First-principles data

At the HSEsol level, Al5InPAs5 (Pm, no. 6) (remark: doubtful: it includes the strain energy of another functional's geometry) shows an enthalpy of mixing ΔH_mix from the Pm end members In6PAs5 and Al6PAs5 of 10.72 meV/atom.